{"compound": "low-density non-crystalline InGaZnO4 (mass density 5.53 g/cm³)", "system": "Ga atom (bonded to 5 O at 1.88 to 2.00 Å), quenched sample no. 3, free of defects", "method": "r²SCAN", "remark": "such values missed their lab check; a learned potential made the glass; the sign means little, as η is near 1", "C_Q (e²qQ/h) of ⁷¹Ga [MHz]": -10.4, "quadrupolar asymmetry parameter ηQ": 0.97}
{"compound": "bare W(110) surface", "system": "reaction Mo(PhEt)2 → C16H19Mo* + H* (by C-H scission; Mo(PhEt)2 = bis(ethylbenzene)molybdenum) at a full inhibitor layer of ethanol (bound by EtOH → C2H5O* + ½ H2; 6.7 per nm²), 10 Pa gas pressure, 1.48 nm² cell", "method": "transition-state theory on rev-vdW-DF2//r2SCAN+rVV10", "remark": "not checked against measurements; an unconfirmed saddle; with estimated vibrations", "Arrhenius activation energy referenced to the adsorbed state at 250 °C [eV]": 2.24, "log10 of the forward rate constant from the adsorbed state (s⁻¹) at 250 °C": -9.9, "decadic logarithm of the reverse reaction rate constant, k in s⁻¹, at 250 °C": 4.7, "log10 of the reaction probability per surface collision at 250 °C": -23.3}
{"compound": "Si-Ge bond breaking by HF2⁻(aq) in SiGe modeled as a Si(OH)3-GeH3 cluster", "system": "with 3 extra explicit water molecules and 1 M etchant, via an associative route", "method": "PBE0-D3(BJ)/SMD//B3LYP-D4", "remark": "this method missed its lab check; the change with temperature is unreliable; ωB97M-V's barriers for Ge and SiGe are far above those from measured etch rates", "common logarithm of the transition-state theory (TST) rate per bond per second in 1 molar etchant at 80 °C": 4.3}
{"compound": "polar orthorhombic (Pca2_1) ZrO2, Y on 6.25% of cation sites, Si on 3.12% of cation sites, compensating O vacancies on 1.56% of O sites", "system": "cell relaxed to zero stress, single Zr29Y2SiO63 SQS, all units switched together through Pbcm, oxygen penetrating the cation planes", "method": "PBEsol", "remark": "not checked against measurements", "polarization switching barrier [meV per formula unit]": 123.2, "relative energy of the reversed state (initial state = 0, dopants not redistributed) [meV per formula unit]": 8.5, "c-axis spontaneous polarization, half the polarization change on switching [μC cm⁻²]": 70.9}
{"compound": "amorphous InZnO_x (In/Zn = 5/1)", "system": "O atom (bonded to 3 In; 3.20 Å from the defect) at an O vacancy holding one H (charge +1; as H on metal; the missing O was bonded to 3 In and 1 Zn; nearest metals In at 2.0 Å, Zn at 2.5 Å, In at 2.6 Å, In at 2.8 Å and In at 3.0 Å)", "method": "HSE06 on r2SCAN geometries", "remark": "such values missed their lab check; a learned potential made the glass", "NQCC C_Q for ¹⁷O [MHz]": 5.33}
{"compound": "a-HfO2 (6.7 OH/nm²)", "system": "reaction [C6H6N]* + Hf(MeCp)2Me(OMe) → Me* + [C6H6N]Hf(MeCp)2(OMe) (Hf(MeCp)2Me(OMe) = methoxo(methyl)bis(methylcyclopentadienyl)hafnium) at a full inhibitor layer of aniline (bound by aniline + OH* → C6H6N* + H2O; 4.2 per nm²), simulation cell cross-section 1.19 nm²", "method": "HSE06-D3(BJ)//r2SCAN+rVV10", "remark": "not checked against measurements; one patch of a glass that a learned potential made", "ΔE_rxn (separated reactants → adsorbed products) [eV]": -0.61, "reaction energy to the fully separated products, referenced to the separated reactants [eV]": 0.46}
{"compound": "bilayer of PtSSe (S-Pt-Se from the bottom) on H-MoTe2 in AbA BaC stacking", "system": "bottom-up stacking notation, uppercase anions, strained into a commensurate 1×1 cell", "method": "rev-vdW-DF2", "remark": "not checked against measurements", "VBM relative to the vacuum level above [eV]": -4.836, "conduction band minimum relative to the top vacuum level [eV]": -4.371}
{"compound": "a layer of atomic O on the stepped Ir(211) surface", "system": "9.6 O atoms/nm²", "method": "r2SCAN+rVV10 on rescaled rev-vdW-DF2 geometries", "remark": "the same calculation in rev-vdW-DF2 missed its lab check on pure metals", "mean adsorption energy per O atom (O taken from gaseous H2O minus H2, negative if exothermic) [eV]": 0.69}
{"compound": "amorphous phase of In-Ga-Zn-O with 5:1:6 cation stoichiometry", "system": "In atom (neighbours O at 2.08, 2.11, 2.12, 2.23 and 2.23 Å; nearest metal Zn at 2.92 Å; 4.81 Å from the defect) at an O vacancy (charge +1; the missing O was bonded to 2 In, 1 Ga and 1 Zn; nearest metals Ga at 1.8 Å, In at 2.0 Å, Zn at 2.4 Å, In at 2.7 Å and In at 3.6 Å)", "method": "LAK on r2SCAN geometries", "remark": "not checked against measurements; a learned potential made the glass; the isotropic part lacks core polarization; this form is never the stable one in HSE06", "A_iso(¹¹⁵In) [MHz]": 58.5, "¹¹⁵In hyperfine coupling tensor principal component (smallest in magnitude) [MHz]": 54.9, "¹¹⁵In hyperfine coupling tensor principal component (intermediate in magnitude) [MHz]": 55.1, "principal value of A(¹¹⁵In) with the largest magnitude [MHz]": 65.4}
{"compound": "a shorted capacitor of wurtzite Al0.67Sc0.33N (0001) between Pt(111) electrodes", "system": "8 cation planes thick, ordered alloy with zigzag chains of the rarer cation, fcc Pt strained to fit the film, abrupt single-domain model, with 1/3 N removed for each outermost cation at its top interface, polarized toward the top interface", "method": "PBEsol on r2SCAN+rVV10 geometries", "remark": "not checked against measurements; a band edge may be pinned at the Fermi level", "Ez in the film (+z along the out-of-plane polarization) [MV/cm]": -6.8}
{"compound": "the gas-phase silylation IrCp(CO)2 + SiH4 → Ir(SiH3)(CO)2 + CpH", "method": "ωB97X-D3(BJ)", "r(Ir–Si) for the bond formed in the first product [angstrom]": 2.30, "Mayer bond index for the Ir-Si bond formed in the first product": 1.12, "Hirshfeld charge of Ir in the first product [e]": -0.03, "newly formed H–C bond distance in product 2 [angstrom]": 1.11, "Mayer bond index for the H-C bond formed in the second product": 0.92}
{"compound": "diffusion of carbon along the Σ5 (310)[001] symmetrical tilt grain boundary in body-centered cubic molybdenum", "method": "PBEsol", "remark": "the same calculation in r2SCAN missed its lab check", "substitutional carbon energy relative to the most stable carbon state there [eV]": 2.38, "relative energy of interstitial C, referenced to the most stable C state there [eV]": 0.00}
{"compound": "CH3CH2CHC adsorbed on Si-terminated C54-TiSi2(111)", "method": "optB88-vdW//rev-vdW-DF2", "remark": "the same calculation in rev-vdW-DF2 missed its lab check", "formation energy (reference species: CH4(g), H2(g)) [eV]": 3.26}
{"compound": "amorphous InZnO_x (In/Zn = 2/1)", "system": "In atom (bonded to 5 O; to 6 O without the defect; 3.35 Å from the defect) at interstitial H (charge -1; as a hydroxyl; nearest metals In at 2.5 Å, In at 2.8 Å, In at 2.8 Å, In at 3.1 Å and In at 3.4 Å)", "method": "LAK on r2SCAN geometries", "remark": "such values missed their lab check, which had only other elements; a learned potential made the glass; metals trap two of the electrons, and in HSE06 such forms are almost never as stable as charge +1; includes a lasting rearrangement of the glass", "C_Q(¹¹⁵In) [MHz]": 225}
{"compound": "Ge solute occupying a host-atom site in the Σ5 (210)/[001] symmetric tilt GB of fcc Cu", "system": "30-site bicrystal (narrowest width 3.6 Å, GBs 12 Å apart) with one Ge per 0.14 nm² of GB, stretched normal to the GB plane at 0 K with the lateral cell vectors frozen, strain defined with respect to the clean GB cell's length", "method": "r²SCAN", "distance between the Cu-Cu neighbours that the load stretches most (at 0% strain) [Å]": 2.90, "largest void radius at 0% strain (measured to the nearest nucleus) [angstrom]": 2.1}
{"compound": "amorphous phase of In-Ga-Zn-O with 1:2:1 cation stoichiometry", "system": "In atom (bonded to 5 O; 3.77 Å from the defect) at interstitial H (charge +1; as a hydroxyl; nearest metals Ga at 2.4 Å, Zn at 2.7 Å, In at 2.7 Å, Ga at 2.8 Å and In at 3.0 Å)", "method": "r²SCAN", "remark": "such values missed their lab check, which had only other elements; a learned potential made the glass; the sign means little, as η is near 1", "C_Q(¹¹⁵In) [MHz]": -182, "quadrupolar asymmetry parameter ηQ": 0.97}
{"compound": "a-SiO2 (4.1 OH/nm²)", "system": "reaction O-H* + EtI → O-C2H5* + HI (EtI = iodoethane), 10 Pa gas pressure, 1.45 nm² cell", "method": "transition-state theory on optB88-vdW//r2SCAN+rVV10", "remark": "not checked against measurements; one patch of a glass that a learned potential made; the slab has a lower form", "Ea,des of the gaseous product at 250 °C (Arrhenius) [eV]": 0.51, "lg(k_des/s⁻¹) for gaseous product desorption, T = 250 °C": 10.5}
{"compound": "Ru(tmm) adsorbed on Ru/Si-terminated CsCl-type RuSi(110)", "system": "tmm: trimethylenemethane", "method": "optB88-vdW//rev-vdW-DF2", "remark": "the same calculation in rev-vdW-DF2 missed its lab check", "ΔEf (vs. Ru(s), CH4(g), H2(g)) [eV]": 4.41}
{"compound": "bare (100)-oriented silicon surface with asymmetric dimers in a primitive (2×2) pattern", "system": "Cl atom (bonded to Si of the surface) of the adsorbed product of the step MoO2Cl2 → MoO2Cl* + Cl*, at a coverage of 0.85/nm²", "method": "HSE06 ΔSCF on r2SCAN+rVV10 geometries", "remark": "not checked against measurements; the product may have lower forms; less sure, as electrons probably drifted into a level that the hole pulls down", "Cl 2p3/2 CLS vs. Mo-bonded Cl in gas-phase MoO2Cl2 [eV]": -2.65}
{"compound": "ZrAl", "space_group": "Cmcm, No. 63", "system": "off-stoichiometric, +0.2 at.% Zr", "method": "PBEsol + transition-state theory with r2SCAN vibrations", "remark": "the same calculation in r2SCAN missed its lab check on diffusion in compounds; a lower path may exist", "-d ln D/d(1/kBT) at 300 °C, D being the net-transport (not tracer) diffusivity of Zr along b [eV]": 3.27, "log₁₀(Db / cm² s⁻¹) for net Zr transport at 100 °C (non-tracer)": -48.3, "log₁₀(Db / cm² s⁻¹) for net Zr transport at 300 °C (non-tracer)": -32.9, "log₁₀(Db / cm² s⁻¹) for net Zr transport at 400 °C (non-tracer)": -28.6}
{"compound": "complexation equilibrium [Co(C3H2O4)(H2O)4](aq) + C3H2O4²⁻(aq) ⇌ [Co(C3H2O4)2(H2O)2]²⁻(aq) + 2 H2O", "system": "ligand, in any protonation state: malonate", "method": "LC-ωPBE-D3(BJ)/SMD//B3LYP-D4 with no outer waters", "remark": "the same calculation in ωB97M-V/SMD missed its lab check; the method's mean absolute error on like measurements is 8.8 log units", "log10 K_assoc at T = 25 °C": 10.5}
{"compound": "4H-SiC", "system": "point defect Pt_i, overall spin moment 1 μB when the defect charge is +1, 0 μB when it is 0", "method": "HSE06", "donor level (+1/0) above Ev [eV]": 1.05, "donor level (+1/0) below Ec [eV]": 2.09}
{"compound": "reaction Ru(EtCp)(dmpd)* + O* → Ru(cyclo[C(CH2CH2)CHCHCHCH])(dmpd)* + OH* on Ru(10-11)", "system": "dmpd: 2,4-dimethylpentadienyl", "method": "RPBE//rev-vdW-DF2", "barrier height from the separately adsorbed reactants [eV]": 1.43}
{"compound": "the gas-phase dissociative electron attachment e⁻ + n-C3F7I → CF3CFCF2I + F⁻", "system": "parent molecule: heptafluoro-1-iodopropane", "method": "r2SCAN-D4//ωB97X-D3(BJ)", "remark": "not checked against measurements", "thermochemical reaction threshold ΔE(0 K) [eV]": 1.42}
{"compound": "β-Si3N4", "space_group": "P63/m", "system": "interstitial C, charge 0, spin 1, about Cs symmetry", "method": "HSE06", "combined contribution of all carbon atoms to the net spin magnetisation [electrons]": 0.11, "combined contribution of all nitrogen atoms to the net spin magnetisation [electrons]": 1.70, "combined contribution of all silicon atoms to the net spin magnetisation [electrons]": 0.19}
{"compound": "Si0.5Ge0.5(100)-2×1 with one H per dimer atom, post-replacement of 4.9 H/nm² with Cl", "system": "reaction H(surface) + HCl(g) → Cl(surface) + H2(g), 1.23 nm^2 surface supercell", "method": "r2SCAN+rVV10", "remark": "this method missed its lab check on metals; one random arrangement of the alloy", "average reaction energy from zero to this coverage [eV]": -0.77, "mean reaction energy between 3.3 nm⁻² and this coverage [eV]": -0.60}
{"compound": "AlN(10-10) with full NH2 coverage of the surface Al sites and full H coverage of the surface N sites (one per site)", "system": "reaction N-AlEt2* + H → N-AlEt* + C2H6 (ligand's removal by a hydrogen atom; following N-H* + AlEt3 → N-AlEt2* + C2H6; the grafted Al is bonded to one N and one NH2 of the surface), periodic surface cell, 0.93 nm²", "method": "transition-state theory on rev-vdW-DF2//r2SCAN+rVV10", "remark": "not checked against measurements", "log10 of the surface reaction rate constant in s⁻¹, starting from the adsorbed state, at 300 °C": 7.6, "log10 of the surface reaction rate constant in s⁻¹, starting from the adsorbed state, at 400 °C": 8.3}
{"compound": "CO* → C* + O* on Al/Ni-terminated NiAl(110)", "method": "harmonic transition-state theory on RPBE//rev-vdW-DF2", "log10 of the forward rate coefficient in s⁻¹ at 200 °C": -9.4, "log10 of the forward rate coefficient in s⁻¹ at 300 °C": -5.7, "log10 of the forward rate coefficient in s⁻¹ at 400 °C": -3.1, "base-10 logarithm of the per-site reverse rate constant in s⁻¹ at 300 °C and unit coverages": -2.3, "log10 of the reaction probability per incident gas molecule at 300 °C": -13.8}
{"compound": "Cl replacing Si at the (011) twin boundary in NiSi with the MnP structure", "system": "substitutional at a Si site 0.9 Å from the GB plane, one solute per 0.66 nm²", "method": "r²SCAN", "remark": "not checked against measurements", "energy change on moving the solute from a substitutional site in bulk NiSi to the segregation site [eV]": -0.33}
{"compound": "the aqueous half-reaction [Ce(C3H3O4)(OH)(H2O)6]²⁺ + H2O + e⁻ ⇌ [Ce(C3H2O4)(H2O)8]⁺", "system": "ligand, in any protonation state: malonate", "method": "r2SCAN-D4/SMD//B3LYP-D4 with no outer waters and a literature proton hydration energy", "remark": "the same calculation in ωB97M-V/SMD missed its lab check; the method's mean absolute error on like measurements is 0.26 V; Ce's f orbital was held fixed, which can move it by several kJ/mol", "standard reduction potential E° versus the standard hydrogen electrode [V]": 0.85}
{"compound": "water attack that cleaves the Hf–N bond of the oxidized hafnium nitride surface model Hf(OH)3-NHHf(OH)3 in an aqueous medium", "system": "model with 3 extra explicit waters, bond hydrolysis in pure water", "method": "ωB97M-V/SMD//B3LYP-D4", "remark": "this method missed its lab check; the change with temperature is unreliable; the metal has fewer neighbors than in many solids, so may react far more easily than its film; the metal may hold too few waters; ωB97M-V's barriers on metals are below measured ones; forms with a further bridge, which can be much lower, were left out", "free energy of activation ΔG_act (80 °C, max. rise from reactants or any prior minimum) [kJ/mol]": 49.5, "log10 k (Eyring, per bond, k in s⁻¹, 80 °C, pure water)": 5.5, "free energy of activation ΔG_act (160 °C, max. rise from reactants or any prior minimum) [kJ/mol]": 48.9, "log10 k (Eyring, per bond, k in s⁻¹, 160 °C, pure water)": 7.1}
{"compound": "reactant complex of the gas-phase protolysis Ir(MeCp)(chd) + HCl → Ir(chd)Cl + MeCpH", "system": "singlet; MeCpH: 1-methylcyclopentadiene, chd: 1,3-cyclohexadiene", "method": "ωB97M-V//ωB97X-D3(BJ)", "remark": "not checked against measurements", "H(298 K) − ΣH(free reactants, 298 K) [kJ/mol]": -25.5}